DFT results

1. gaseous Ta(NEtMe), name: (ethylmethylamido)tantalum: r²SCAN-D4//ωB97X-D3(BJ) quintet-state electronic energy with respect to the triplet state 0.16 eV
2. gaseous TaMe, name: methyltantalum: r²SCAN-D4//ωB97X-D3(BJ) quintet-state electronic energy with respect to the triplet state -0.01 eV
3. gaseous TaBr, name: tantalum monobromide: B2GP-PLYP-D3(BJ)//ωB97X-D3(BJ) (remark: a ground state's spin is unsure; spin-contaminated) quintet-state electronic energy with respect to the triplet state 0.10 eV
4. gaseous RuS2, name: ruthenium disulfide: r²SCAN-D4//ωB97X-D3(BJ) (remark: a ground state's spin is unsure) quintet-state electronic energy with respect to the triplet state 0.05 eV
5. gaseous Cr(acac)3⁺, triplet, cation of: tris(acetylacetonato)chromium: r²SCAN-D4//ωB97X-D3(BJ) (remark: a ground state's spin is unsure) quintet-state electronic energy with respect to the triplet state 0.39 eV
6. gaseous Fe(C6H6), name: (benzene)iron: r²SCAN-D4//ωB97X-D3(BJ) quintet-state electronic energy with respect to the triplet state 0.46 eV
7. gaseous RhO⁻, triplet, anion of: rhodium monoxide: B2GP-PLYP-D3(BJ)//ωB97X-D3(BJ) quintet-state electronic energy with respect to the triplet state 0.65 eV
8. gaseous Mo(EtCp)(CO)⁻, triplet, anion of: carbonyl(ethylcyclopentadienyl)molybdenum: r²SCAN-D4//ωB97X-D3(BJ) (remark: a ground state's spin is unsure) quintet-state electronic energy with respect to the triplet state 0.02 eV
9. gaseous MoO(NMe2)⁻, triplet, anion of: (dimethylamido)oxomolybdenum: ωB97M-V//ωB97X-D3(BJ) quintet-state electronic energy with respect to the triplet state 0.28 eV
10. gaseous RhO⁺, triplet, cation of: rhodium monoxide: ωB97M-V//ωB97X-D3(BJ) quintet-state electronic energy with respect to the triplet state 0.54 eV
11. gaseous RuF2(OH)⁺, triplet, cation of: difluoro(hydroxo)ruthenium: PBE0-D3(BJ)//ωB97X-D3(BJ) quintet-state electronic energy with respect to the triplet state 0.09 eV
12. gaseous Co(O2CH)2⁺, triplet, cation of: bis(formato)cobalt: ωB97M-V//ωB97X-D3(BJ) quintet-state electronic energy with respect to the triplet state 0.52 eV
13. gaseous RuEt⁻, triplet, anion of: ethylruthenium: ωB97M-V//ωB97X-D3(BJ) (remark: spin-contaminated) quintet-state electronic energy with respect to the triplet state 0.42 eV
14. gaseous MoCp(CO)⁺, triplet, cation of: carbonyl(cyclopentadienyl)molybdenum: B2GP-PLYP-D3(BJ)//ωB97X-D3(BJ) quintet-state electronic energy with respect to the triplet state 0.48 eV
15. gaseous MoCp⁺, triplet, cation of: (cyclopentadienyl)molybdenum: PBE0-D3(BJ)//ωB97X-D3(BJ) quintet-state electronic energy with respect to the triplet state 0.17 eV
16. gaseous Co(O)H2⁻, triplet, anion of: dihydridooxocobalt: B2GP-PLYP-D3(BJ)//ωB97X-D3(BJ) (remark: a ground state's spin is unsure; spin-contaminated) quintet-state electronic energy with respect to the triplet state -0.80 eV
17. gaseous ReMe3, name: trimethylrhenium: PBE0-D3(BJ)//ωB97X-D3(BJ) quintet-state electronic energy with respect to the triplet state 0.34 eV
18. gaseous MoF2(OH)⁻, triplet, anion of: difluoro(hydroxo)molybdenum: B2GP-PLYP-D3(BJ)//ωB97X-D3(BJ) (remark: a ground state's spin is unsure; spin-contaminated) quintet-state electronic energy with respect to the triplet state 0.04 eV
19. gaseous MoCl(CO)2⁺, triplet, cation of: dicarbonylchloromolybdenum: PBE0-D3(BJ)//ωB97X-D3(BJ) (remark: a ground state's spin is unsure) quintet-state electronic energy with respect to the triplet state 0.24 eV
20. gaseous TiCp⁻, triplet, anion of: (cyclopentadienyl)titanium: ωB97M-V//ωB97X-D3(BJ) (remark: a ground state's spin is unsure) quintet-state electronic energy with respect to the triplet state 0.36 eV
21. gaseous WS, name: tungsten monosulfide: r²SCAN-D4//ωB97X-D3(BJ) (remark: a ground state's spin is unsure) quintet-state electronic energy with respect to the triplet state -0.31 eV
22. gaseous WF(NH2), name: amidofluorotungsten: r²SCAN-D4//ωB97X-D3(BJ) (remark: a ground state's spin is unsure) quintet-state electronic energy with respect to the triplet state -0.37 eV
23. gaseous Mo(CO)(PH3), name: carbonyl(phosphine)molybdenum: PBE0-D3(BJ)//ωB97X-D3(BJ) (remark: a ground state's spin is unsure; the neutral has a lower form) quintet-state electronic energy with respect to the triplet state 0.07 eV
24. gaseous RhCl(OH)⁺, triplet, cation of: chloro(hydroxo)rhodium: B2GP-PLYP-D3(BJ)//ωB97X-D3(BJ) quintet-state electronic energy with respect to the triplet state 0.27 eV